SbTe2I in Pmma, No. 51
functional: vdW-DF-C09
remark: doubtful
density of states within about 0.4 eV of the Fermi level: 0.325 states/eV per atom

Hg2ZnSSe2 in Cm, No. 8, (010) slab, d_slab = 4.2 Å
functional: GGA-PBEsol
remark: doubtful: it includes the strain energy of another functional's geometry
surface energy: 0.28 J/m2

ordered In0.75Ga0.25Se0.75S0.25 in P3m1, No. 156, neutral gallium antisite on the selenium site (Ga(Se)) (site 1 of 3), 32-atom supercell, referenced to the pure elements
functional: PET-OMat-S+D3(BJ) (machine-learned potential)
formation energy: 2.65 eV

nevskite (BiSe), antimony atom occupying a bismuth lattice site (Sb(Bi)) (site 2 of 3), 16.7% Sb doping
functional: LDA (VWN)
calculated gap between filled and empty levels: 0.000 eV